Formula; Case; Functional; Remark; Result
V_As + F near the Al2O3/In0.5Ga0.5As(001) interface with cation termination; 4.9 Å from interface 1 into the In0.5Ga0.5As, whose upper (001) face is cation-terminated and abuts Al2O3; TASK; "one site in one model; one charge is only metastable; includes a wider rearrangement of the stack; the same calculation in HSE06 missed its lab check"; (+1/0) charge transition level above the VBM of In0.5Ga0.5As -0.15 eV
an In vacancy near the interface of pseudomorphic In0.5Ga0.5As on InP(001); 0.8 Å into the InP from interface 1, at a site bonded to 2 As + 2 P; r2SCAN; "one site in one model; one charge is only metastable; the defect moves or rebonds away from this site; not converged with the cell's size; the same calculation in HSE06 missed its lab check"; "(+3/+1) charge transition level above the VBM of In0.5Ga0.5As -0.30 eV; (+1/0) charge transition level above the VBM of In0.5Ga0.5As 0.54 eV; (+1/-2) charge transition level above the VBM of In0.5Ga0.5As 0.26 eV"
near-interface V_As in a pseudomorphic In0.5Al0.5As/In0.5Ga0.5As(001) heterostructure; 5.1 Å from interface 1 on the In0.5Al0.5As side, at a site with 2 Al and 2 In nearest neighbours; HSE06; "one site in one model; one charge is only metastable; this method missed its lab check"; "(+1/0) charge transition level above the VBM of In0.5Ga0.5As 0.84 eV; CTL (+1/0) depth below the In0.5Ga0.5As CBM -0.32 eV; (+1/0) charge transition level above the VBM of In0.5Al0.5As 1.06 eV; CTL (+1/0) depth below the In0.5Al0.5As CBM 0.27 eV; (+1/-1) charge transition level above the VBM of In0.5Ga0.5As 0.75 eV; CTL (+1/-1) depth below the In0.5Ga0.5As CBM -0.23 eV"